Calculations on CaC2-type potassium hyperoxide with vdW-DF3-opt2 yield a spin moment of O of 0.33 μB.